Computed values

Task: estimate the rev-vdW-DF2 result for selenium dioxide (P212121) (1 GPa).
Answer: average electron effective mass 0.80 m0

Q: What does PBEsol+D3(BJ) give for antifluorite dimagnesium carbide (-2.25% (001) biaxial strain, out-of-plane dimension fixed)?
A: The average electron effective mass is 0.25 m0.

Task: estimate the DFT-HSE06 result for CsRbNaAs (P63mc).
Answer: average electron effective mass 0.15 m0

Q: What does r²SCAN+D3(BJ) give for TiSnPtS6 (R3) (+2% biaxial strain parallel to (0001)) (remark: doubtful: the cells may differ in a second way, such as a distortion that only some of them made, so their differences needn't come from the stated change)?
A: The average electron effective mass is 1.23 m0.

Q: What does DFT-PBEsol give for Cs2PbHgCl6 (Fm-3m) (-3.6% uniaxial deformation along [111], cell otherwise fixed) (remark: doubtful)?
A: The average electron effective mass is 0.26 m0.

Q: What does MGGAC give for LiCd2GaS4 (I-4)?
A: The average electron effective mass is 0.26 m0.

Task: estimate the DFT-r2SCAN result for LaSc3S6 (Imm2).
Answer: average electron effective mass 0.70 m0

Q: What does r²SCAN+D3(BJ) give for C12H24N2Se2 (P-1)?
A: The average electron effective mass is 3.20 m0.

Q: What does DFT (LDA) give for C14H6Br2O2 (P-1) (8 GPa) (remark: doubtful)?
A: The average electron effective mass is 1.47 m0.

Q: What does DFT-PBEsol give for SnBi2PbO6 (R3)?
A: The average electron effective mass is 1.59 m0.

Q: What does optB88-vdW give for C2H4N4 (P21/c) (1 GPa) (remark: doubtful)?
A: The average electron effective mass is 1.39 m0.

Q: What does vdW-DF give for In4Ga2Se5S (P3m1) (8 GPa)?
A: The average electron effective mass is 0.11 m0.

Q: What does mBJ give for H6InGaN2F6 (Cm) (-1% biaxial strain parallel to (001))?
A: The average electron effective mass is 0.69 m0.

Q: What does r²SCAN+rVV10 give for Mo4Te5S3 (Cm) (remark: doubtful)?
A: The average electron effective mass is 0.74 m0.

Task: estimate the HISS result for CdHgSi2P4 (I-4).
Answer: average electron effective mass 0.37 m0

Q: What does TASK give for carbon dioxide-III (Cmce)?
A: The average electron effective mass is 2.05 m0.

Task: estimate the r²SCAN+rVV10 result for Mo2S2SeTe (P3m1) (-3% (0001) biaxial strain, out-of-plane dimension fixed).
Answer: average electron effective mass 0.50 m0

Task: estimate the TM result for TaReTe4 (Pmmn).
Answer: average electron effective mass 0.95 m0

Task: estimate the DFT (LDA) result for MgZn5S3Te3 (P3m1) (under uniaxial strain of +0.75% in the [11-20] direction).
Answer: average electron effective mass 0.11 m0

Q: What does N12-SX give for ytterbium oxysulfide (P-3m1) (3 GPa) (remark: doubtful)?
A: The average electron effective mass is 0.64 m0.

Task: estimate the BLYP+D3(BJ) result for AgAu3Al4O8 (R-3m).
Answer: average electron effective mass 0.57 m0

Task: estimate the HSE06+D3(BJ) result for C5H8N4O4 (Cc) (4 GPa).
Answer: average electron effective mass 3.35 m0

Q: What does DFT-r2SCAN give for a sheet of WMoO6 (in-plane εxx = εyy = +0.8%)?
A: The average electron effective mass is 0.60 m0.

Task: estimate the DFT (LDA) result for NaNbO3 (P4mm) (+3.6% shear strain between [001] and [110]).
Answer: average electron effective mass 0.44 m0